crystal & space group & system & theory & theoretical VBM–CBM gap [eV] \\
\hline
Ca5As4P4 & C2/m & (010) surface, 6.0 Å film & DFT-HSE06 & 1.72 \\